We ran ωB97M-V//r2SCAN+rVV10 on the reaction OH* + BuNH2 → C4H10N* + H2O (BuNH2 = butylamine) on methyl-functionalized amorphous SiO2 (model of SiOCH) with 2.8 Si-CH3/nm² and 1.4 OH/nm² (1.45 nm² cell) (remark: r2SCAN+rVV10 missed its lab check on barriers; one patch of a glass that a learned potential made; the slab may have a lower form) and found that its activation barrier (from the adsorbed state) is 1.57 eV and its transition-state energy (relative to the separated reactants) is 0.54 eV.
We ran rev-vdW-DF2//r2SCAN+rVV10 on the reaction N-H* + InMe3 → N-InMe2* + CH4 (first ligand exchange) on Si(100)-(2×1) with one NH2 and one H per dimer, all NH2 on the same side of the dimer row (1.18 nm² cell) (remark: r2SCAN+rVV10 missed its lab check on barriers) and found that its activation barrier (from the adsorbed state) is 0.97 eV, its transition-state energy (relative to the separated reactants) is 0.13 eV and its reverse barrier (from the adsorbed products) is 1.64 eV.